Crystal & Symmetry & System & Method & Remark & Result \\
\hline
CaLa2O4 & Fd-3m & F substituting for O, 1 in 16 & DFT-PBEsol & - & calculated widest gap near the Fermi level 3.348 eV; calculated gap between filled and empty levels 0.162 eV \\
HfWO4 & I41md, tetragonal & - & DFT-r2SCAN & - & energy of formation -2.75 eV per atom \\
Ta2MoGe2Si4 & C2, monoclinic & neutral Si vacancy (next to 2 Ge, 3 Mo, 3 Si and 2 Ta), 27-atom host supercell, chemical potentials taken from the elemental phases & r2SCAN-L & doubtful: it includes the strain energy of another functional's geometry & defect formation energy 0.92 eV \\
LaZnPO & P4/nmm, tetragonal & (101) facet, d_slab = 3.6 Å & r2SCAN+D3(BJ) & - & electron affinity 1.91 eV \\